Calculated properties

formula  space group  case  theory  remark  substitution energy [eV]
HfCoSi  Pnma, orthorhombic  bismuth substituting for cobalt (Bi_{Co}), 1 of 8 replaced  r2SCAN  -  4.4
WTiC2  P31m, trigonal  tantalum substituting for titanium (Ta_{Ti}) (3-fold site), 1 of 9 replaced  HSE06  -  -0.1
CdGaSbTe  R3m, rhombohedral  aluminum substituting for gallium (Al_{Ga}), 1 of 7 replaced  PET-MAD-S 1.6 (machine-learned potential)  -  -0.2
Nb3Ru5B2  P4/mbm, tetragonal  phosphorus substituting for boron (P_{B}), 1 of 8 replaced  PBEsol  doubtful  0.6
Ge6SSeTe4  Pm, monoclinic  gallium substituting for germanium (Ga_{Ge}) (next to 1 S and 5 Te), 1 of 24 replaced  LDA  doubtful: it includes the strain energy of another functional's geometry  -0.1
ordered Sn1.5Si2.5GeC3  P1, triclinic  aluminum substituting for silicon (Al_{Si}) (site 5 of 5), 1 of 10 replaced  LDA  doubtful: it includes the strain energy of another functional's geometry  -1.0
Ba3ScSn2O9  P-3m1, trigonal  carbon substituting for oxygen (C_{O}) (next to 2 Sn), 1 of 18 replaced  PBEsol  -  7.2
CaFeIrP2  I-4m2, tetragonal  sulfur substituting for phosphorus (S_{P}), 1 of 10 replaced  PET-OMat-S (machine-learned potential)  -  0.8